First-principles data

According to r2SCAN with HSE06 band edges, interstitial O in Ba3Al(BO3)3 in R-3 has a transition level above valence band (+1/0) of 1.01 eV, a transition level below conduction band (+1/0) of 5.33 eV, a transition level above valence band (0/-1) of 2.32 eV, a transition level below conduction band (0/-1) of 4.02 eV, a transition level above valence band (-1/-2) of 2.74 eV and a transition level below conduction band (-1/-2) of 3.60 eV.
At the r2SCAN with HSE06 band edges level, N$_\text{O}$ in orthorhombic tungstic oxide in Pbcn (8d: 0.22, 0.49, 0.01) shows an emission width at 300 K (hole capture at charge -1) of 0.56 eV.